Task: estimate the r2SCAN result for AgAuO4Sr2 in C2/m ((100) biaxial strain, ε_∥ = +1%, ε_⊥ = 0).
Answer: energy difference ΔE with respect to the unstrained lattice 1.832 meV per atom and average in-plane stress (σ_xx + σ_yy)/2 (tensile > 0) 1.847 GPa

Task: estimate the rVV10 result for 2H-tungsten disulfide (applied [0001]–[1-100] shear of +6.75%).
Answer: energy difference ΔE with respect to the unstrained lattice 3.104 meV per atom and shear stress 0.452 GPa